Computed values

When BaAuIn (P-62m) is calculated with DFT-PBE, the calculated VBM–CBM gap is 0.00 eV.
We ran hybrid DFT (HSE06) on RbZn4SbAs2 (P4/nmm) and found that its calculated VBM–CBM gap is 0.18 eV.